Computed values

PET-MAD-S 1.6 (machine-learned potential) gives SrCaIrRh3 (R3m) a lowest zone-center optical phonon frequency (negative if imaginary) of 65.16 cm⁻¹. HSE06 hybrid DFT gives Ru2AgNiAl4 (P4mm) a lowest zone-center optical phonon frequency (negative if imaginary) of 73.25 cm⁻¹. rVV10 predicts that C<sub>6</sub>Al<sub>2</sub>Cl<sub>10</sub>N<sub>2</sub>Te<sub>4</sub> (P-1, #2) has a lowest zone-center optical phonon frequency (negative if imaginary) of 18.33 cm⁻¹. MACE-MPA-0 (machine-learned potential) gives ordered Sr<sub>0.2</sub>Ba<sub>0.8</sub>O (C2/m, #12) a lowest zone-center optical phonon frequency (negative if imaginary) of 61.11 cm⁻¹. DFT (PBEsol) predicts that KBaP (F-43m, #216) has a lowest zone-center optical phonon frequency (negative if imaginary) of 116.8 cm⁻¹ and a birefringence Δn (n<sub>e</sub> − n<sub>o</sub>) of 0.000. HSEsol predicts that WRh<sub>3</sub> (I4/mmm, #139) has a lowest zone-center optical phonon frequency (negative if imaginary) of 97.02 cm⁻¹. HSE06 hybrid DFT gives BaCaBi (P4/nmm, #129) a lowest zone-center optical phonon frequency (negative if imaginary) of 28.13 cm⁻¹. PET-OMat-S+D3(BJ) (machine-learned potential) predicts that C3H6N8O (P21/c) (at 2 GPa) has a lowest zone-center optical phonon frequency (negative if imaginary) of 42.61 cm⁻¹. PET-OMat-S (machine-learned potential) predicts that Ag<sub>2</sub>MgSnSe<sub>2</sub>Te<sub>2</sub> (C2, #5) has a lowest zone-center optical phonon frequency (negative if imaginary) of 31.87 cm⁻¹. PET-OMat-S (machine-learned potential) gives WFe2Ni5 (I4/mmm) a lowest zone-center optical phonon frequency (negative if imaginary) of 88.53 cm⁻¹. SevenNet-l3i5 (machine-learned potential) predicts that Pb<sub>2</sub>SnHg<sub>2</sub>S<sub>5</sub> (R3m, #160) has a lowest zone-center optical phonon frequency (negative if imaginary) of -81.87 cm⁻¹. HSE06 hybrid DFT gives YTaGa (P4/nmm, #129) a lowest zone-center optical phonon frequency (negative if imaginary) of 100.1 cm⁻¹.